Simulation summary

Within r2SCAN meta-GGA, an In atom (bonded to 5 O; 3.69 Å from the defect) at interstitial H (charge +1; as a hydroxyl; nearest metals Zn at 2.3 Å, In at 2.5 Å, Zn at 2.8 Å, In at 2.9 Å and Zn at 3.1 Å) in a-InGaZnO4 cooled at a rate of 270 × 10¹² K/s (remark: such values missed their lab check, which had only other elements; a learned potential made the glass) is found to have an indium-115 quadrupolar coupling C_Q of 190 MHz and an EFG asymmetry parameter η of 0.85.